First-principles data

When Na2GeBr3Cl in Amm2, orthorhombic is calculated with revTPSS, the cell volume per atom is 28.2 A^3/atom.
When GaIn3La4 in R-3m, rhombohedral is calculated with r2SCAN, the formation enthalpy is -0.63 eV/atom.
When IrMoGe in F-43m, cubic is calculated with PET-MAD-S 1.6 (machine-learned potential), the formation enthalpy is -0.16 eV/atom.
We ran AM05 on TiZrCa2O6 in C2/m, monoclinic and found that its conduction-band effective mass is 0.78 m0.
When Mg5Ti3 in Pmmm, orthorhombic is calculated with TM, the cell volume per atom is 19.5 A^3/atom.
We ran optB88-vdW on Al3Ga2InN6 in P3m1, trigonal and found that its calculated smallest direct gap is 1.231 eV.
We ran GFN1-xTB (tight binding) on Pb4SSe2Te in R3m (-1.5% biaxial strain in the (11-20) plane) (remark: without LO-TO splitting) and found that its highest-frequency Γ mode without LO–TO splitting is 275 cm^-1.
When CaScCu2Al2 in P-3m1 is calculated with PBEsol, the lowest Γ-point phonon frequency excluding acoustic modes (imaginary reported as negative) is 109.2 cm^-1, the phonon-induced electrical resistivity parallel to the basal plane at 300 K is 17.32 μΩ cm, the phonon contribution to the c-axis resistivity at 300 K is 21.95 μΩ cm, the electron-phonon coupling strength λ is 0.289 and the electron mean free path at 300 K is 8.777 nm.
We ran vdW-DF-cx on Cs4TeSe in P4/mmm (remark: doubtful) and found that its orientationally averaged effective hole mass (harmonic average) is 1.931 m0.
We ran HISS+SOC on RhNi2AgAl4 in P4/mmm and found that its density of states within about 0.2 eV of the Fermi energy is 0.294 states/eV per atom.
When BaWF6 in Fm-3m (-2% uniaxial strain along [001]) is calculated with PBEsol (remark: without LO-TO splitting), the highest-frequency Γ mode without LO–TO splitting is 638 cm^-1.
When LaRa2SbO6 in R-3, rhombohedral ([11-20] axis strained uniaxially by +1.5%) is calculated with r2SCAN, the cell volume per atom is 16.8 A^3/atom.
When Pd2TaP2 in P-3m1, trigonal is calculated with PBEsol, the cell volume per atom is 15.4 A^3/atom.
When AuHf5 in P4/mmm, tetragonal is calculated with HSE06, the cell volume per atom is 21.8 A^3/atom.
When PtPd5Ta4 in Cmmm, orthorhombic is calculated with MS0, the formation enthalpy is -0.46 eV/atom.
We ran r2SCAN on double perovskite Ba2ScTaO6 in Fm-3m and found that its cell volume per atom is 14.0 A^3/atom.